{"compound": "orthorhombic PtSi", "system": "(001) surface plane, 5.9 Å film", "method": "PW91", "work function [eV]": 4.7, "experiment": "PtSi (Pnma): work function 5.4 eV (approximate mid-value of reported values)"}
{"compound": "Se2 Ti1", "system": "2D form, under +3% of biaxial strain in its plane", "method": "PBEsol+SOC", "work function [eV]": 5.4}
{"compound": "C1 Zn2", "space_group": "P42/mnm, #136", "system": "(001) surface plane, 8.2 Å film", "method": "PBEsol+D3(BJ)", "work function [eV]": 4.6}
{"compound": "rock salt TiN", "space_group": "Fm-3m, #225", "system": "(001) surface plane, 8.4 Å film", "method": "DFT (LDA)", "work function [eV]": 3.2, "experiment": "TiN (Fm-3m): work function 3.74 eV"}
{"compound": "Hf1 N4 Ti3", "space_group": "C2/m, #12", "system": "(010) surface plane, 4.6 Å film", "method": "DFT-PBEsol", "work function [eV]": 3.3}
{"compound": "PdPt", "space_group": "P4/nmm", "system": "(100) surface, 8.2 Å film", "method": "DFT-PBE", "work function [eV]": 5.1}
{"compound": "gray antimony (Sb)", "system": "(0001) surface plane, 11.1 Å film", "method": "DFT-PBE", "work function [eV]": 4.4, "experiment": "Sb (rhombohedral, R-3m): work function 4.6 eV"}
{"compound": "fluorite-type LuH2", "system": "(111) surface plane, 8.7 Å film", "method": "DFT-PBE", "work function [eV]": 3.0}